Calculated properties

formula; symmetry; method; bulk modulus [GPa]
PdRuSbTe₃; P2₁, monoclinic; r2SCAN+rVV10; 102